rev-vdW-DF2 gives H loss from SiH2Cl2* to give SiHCl2* and H* on the Si-terminated (110) facet of Mo3Si already carrying 8.9 Si adatoms per nm² (cell cross-section 1.35 nm^2) a Si-H bond length in the transition state (breaking bond) of 1.59 angstrom, a magnitude of the TS imaginary frequency with the slab atoms held fixed of 46 cm-1, a net adsorbate charge at the transition state from Bader analysis of -0.11 e and a ZPE(TS) − ZPE(reactant state) of -0.02 eV.
rev-vdW-DF2 gives the reaction SiClF3* → SiClF2* + F* on Si/Ti-terminated Ti5Si3(0001) (remark: not checked against measurements; the program warned about an electronic state) a ΔE_rxn (species adsorbed separately) of -1.43 eV.
HSE06 gives a defect pair of Ga replacing Al and the Al vacancy in alpha-aluminium oxide (charge 0, spin 3/2, about C1 symmetry, nucleus: O with 4 Al at 1.86 to 2.07 Å, 5.56 Å from the atom with the most spin) (remark: a state with opposed spins is lower; the ground state is unsure) a principal component of A(¹⁷O) with the smallest absolute value of -3.26 MHz, a ¹⁷O principal hyperfine coupling constant (middle by magnitude) of -3.34 MHz, a principal component of A(¹⁷O) with the largest absolute value of -29.2 MHz and a core-polarization contribution to the ¹⁷O isotropic hyperfine coupling constant of 7.05 MHz.
LAK on r2SCAN geometries predicts that a Ga atom (bonded to 4 O; 3.86 Å from the defect) at an O vacancy (charge +2; the missing O was bonded to 2 In, 1 Ga and 1 Zn; nearest metals Zn at 2.2 Å, Ga at 2.3 Å, In at 2.5 Å, In at 2.5 Å and Ga at 3.2 Å) in In-Ga-Zn oxide (amorphous, 4:1:1 metal atomic ratio) (remark: such values missed their lab check; a learned potential made the glass; includes a lasting rearrangement of the glass) has a ⁷¹Ga C_Q of 10.4 MHz.
PBEsol on r2SCAN geometries predicts that interstitial Zn (Zn_i) diffusion in molybdenum mononitride in Pnma (a > c > b) (remark: not checked against measurements; the perfect host can distort, which makes this less sure) has a migration energy along [010] of 1.91 eV, a barrier to migration parallel to the (100) plane of 1.97 eV, a migration energy for three-dimensional diffusion of 3.15 eV and a formation energy of the highest transition state for Zn migration, referenced to bulk Zn of 9.11 eV.
PBE0-D3(BJ)/SMD//B3LYP-D4 with 12 explicit outer waters predicts that the aqueous half-reaction [WOCl(OH)2(H2O)2] + e⁻ ⇌ [WCl(OH)4(H2O)]⁻ (remark: the method's mean absolute error on like measurements is 0.19 V) has a standard reduction potential E° versus the standard hydrogen electrode of -0.91 V.
r2SCAN ΔSCF on r2SCAN+rVV10 geometries gives a C atom (in C5H7O2; bonded to H and 2 C) of reacted acetylacetone (enol) (split into C5H7O2 (on Zr) and H (on O)) on surface-hydroxylated m-ZrO2(001) (7.5 OH_br/nm²) (θ = 0.93 nm⁻²) (remark: its lab check passed, but had no case like this; other products may be lower) an EB(C 1s) (adsorbate-free surface E_vac = 0, calibrated to one experimental line) of 288.95 eV.
B3LYP-D4/C-PCM gives the second transition state in the aqueous cleavage of the Si-N bond of Si(OSiH3)3-NHSiH3 (a cluster model of silicon oxynitride) by H3PO4 with H3O⁺ (3 further explicit waters, etchant at 1 mol/L, its parts already together, associative path; at this point: Si-N breaks) a Si–N_LG distance (LG: leaving group) of 2.582 angstrom and an imaginary frequency magnitude of 111 cm-1.
HSE06 (relaxed in HSE06) predicts that interstitial molecular N2 in low-density amorphous InGaZnO4 (ρ = 5.53 g/cm³) (void-adjacent site average) (remark: a learned potential made the glass; not checked against measurements; a lower hop is often missed; one hop doesn't show how mobile it is) has a lowest Em (single N2 hop, q = 0) of 1.86 eV.
r2SCAN+rVV10//rev-vdW-DF2 gives the reaction cod* → cyclo[CCH2CH2CHCHCH2CH2CH]* + H* on Al/Cu-terminated θ-CuAl2(101) (cod: 1,5-cyclooctadiene) (remark: not checked against measurements) a ΔE_rxn (species adsorbed separately) of -0.38 eV.
PBEsol on r2SCAN geometries gives Cr solute in rhodium aluminide in Pm-3m (chemical potentials bounded by the elemental phases or spontaneous vacancy formation, competing compounds not considered) (remark: the same calculation in r2SCAN missed its lab check; this route is in doubt) an equilibrium activation energy Q for diffusion via Rh vacancies in the Rh-rich limit, measured from its lowest-energy site of 7.75 eV and an Al-rich equilibrium activation enthalpy of diffusion via V_Rh, with its most stable site as the zero of energy of 3.48 eV.
PBEsol ΔSCF on r2SCAN+rVV10 geometries gives a surface Ti atom (bonded to 5 N, and to N of the adsorbate; 0.2 Å above the adsorbate-free surface's top heavy atom) beside the adsorbed product of the step NH3 → NH2* + H* (NH3 dissociates at a bond to H) on bare TiN(100) (coverage 0.86 per nm²) (remark: its lab check passed, but had no case like this; the program warned about the relaxation's electronic state; its calibration, in a metal, may not carry over; the product may have lower forms) a Ti 2p3/2 core-level binding energy relative to EF (calibrated against one experimental peak) of 455.30 eV.